DFT results

[PET-OMat-S (machine-learned potential)] rhombohedral NiMnTe2 (R-3m, No. 166): volume = 20.8 Å³/atom
[GGA-PBE] BC15, sheet, far pair: computed gap between filled and empty levels = 0.000 eV
[GGA-PBE] TaMo (Cmmm), Fe substituting for Mo, 25% Fe: density of states within about 0.4 eV of the Fermi level = 0.793 states/eV per atom, spin polarisation near the Fermi level = 12.39 %, net spin moment of the cell = 1.002 μB
[LDA] monoclinic Al2Ga2GeO8 (C2/m, No. 12), (001) facet, 22.9 Å film (remark: doubtful: it includes the strain energy of another functional's geometry): surface energy = 2.02 J/m2
[PET-OMAD-S+D3(BJ) (machine-learned potential)] rhombohedral ordered Ga0.4Al0.6P0.4As0.6 (R3m, No. 160), (11-20) facet, 7.9 Å film: surface energy = 1.07 J/m2
[HSE06@PBE] Mg2Ge3O8, (100) thin film, about 10 Å thick (on the ordered crystal's own axes): electron affinity = 1.96 eV
[GGA-PBEsol] monoclinic Cr2Ti3N5 (C2/m, No. 12), (100) facet, 12.6 Å film: surface energy = 2.61 J/m2
[GGA-PBE] ferroelectric orthorhombic HfO2, (010) facet, 5.0 Å film: computed band gap = 3.52 eV; vs experiment: bulk HfO2 (phase not stated): band gap 5.68 eV
[GGA-PBEsol] trigonal Al2GaAs2Sb (P3m1, No. 156): bulk modulus = 63 GPa
[r²SCAN] ZrO2, (010) thin film, about 8 Å thick, with W for the outermost Zr: computed smallest direct gap = 1.896 eV
[r2SCAN+rVV10] orthorhombic ordered Mg0.25Cd0.25Zn0.5O (Amm2, No. 38), (010) facet, 7.9 Å film: work function = 5.61 eV
[GGA-PBEsol] monoclinic WNbGe2Si2 (C2/m, No. 12): volume = 14.7 Å³/atom
[GGA-PBEsol] ferroelectric NaNO2: energy of formation = -0.96 eV/atom; vs experiment: formation enthalpy -359 kJ/mol (rhombic, 298 K)
[BLYP] hexagonal ordered Sn0.25Si0.25Ge0.5 (P6_3mc, No. 186), (10-10) facet, 14.3 Å film, hydrogen-capped: electron affinity = 3.78 eV
[revPBE] AgCu2Sn (P21/m): energy of formation = 0.06 eV/atom
[r2SCAN+rVV10] rhombohedral TiZnSb2 (R3m, No. 160): computed band gap = 0.00 eV
[GGA-PBEsol] tetragonal IrLaSi3 (I4mm, No. 107), Al atom occupying a Si lattice site (5-fold site), 6.67% Al: density of states within about 0.4 eV of the Fermi level = 0.314 states/eV per atom
[r²SCAN] orthorhombic In3AsSb2 (Imm2, No. 44), (010) facet, 6.8 Å film: mean distance to the nearest neighbour = 2.726 Å, distance between the film's outermost nuclei = 5.091 Å, shortest distance between two atoms = 2.663 Å
[GGA-PBE] rhombohedral TaSiC2 (R3m, No. 160), (11-20) facet, 6.4 Å film: computed band gap = 0.18 eV
[HSE06@PBE] orthorhombic TlI, isolated sheet, 1 layer: electron affinity = 2.28 eV; vs experiment: TlI (Cmcm): electron affinity 3 eV (p-type)
[WC] monoclinic Al9Pt2 (P2_1/c, No. 14), (001) facet, 13.2 Å film: work function = 4.23 eV
[LDA] CsLaSi4 (C2221): density of states within about 0.4 eV of the Fermi level = 0.337 states/eV per atom
[GGA-PBEsol] PdSb2 (C2/c), (001) surface, 6.0 Å film: surface energy = 0.83 J/m2
[r²SCAN] rhombohedral ordered Mg0.5Zn0.5Se (R3m, No. 160): mean electron mass = 0.16 m_e
[LDA] monoclinic TaTiSi4 (P2_1/m, No. 11), (010) facet, 3.6 Å film: density of states within about 0.2 eV of the Fermi level = 0.568 states/eV per atom
[GGA-PBEsol] Al2PAs (P-4m2): hole mass (harmonic mean over directions) = 0.283 m_e
[HSE06@PBE] HfSeS (Cm), sheet, 1 layer: computed smallest direct gap = 2.581 eV
[rev-vdW-DF2] C15 Fe2Hf, Mo atom occupying a Fe lattice site, 1 in 16 (remark: doubtful: it includes the strain energy of another functional's geometry): substitution energy = 0.72 eV
[r2SCAN+D3(BJ)] cubic ordered AgBr0.75Cl0.25 (P-43m, No. 215): mean electronic relative permittivity = 3.934, long-wavelength refractive index (mean over directions) = 1.984, birefringence (extraordinary less ordinary index) = 0.000
[r²SCAN] orthorhombic MoP2 (Cmc2_1, No. 36), (010) facet, 5.6 Å film: surface energy = 1.37 J/m2
[PBE+D3(BJ)] trigonal SnZrTe4 (P-3m1, No. 164), Nb atom occupying a Sn lattice site, 1 in 4: substitution energy = -0.53 eV
[HSE06] zincblende Si0.5Ge0.5: computed smallest direct gap = 2.274 eV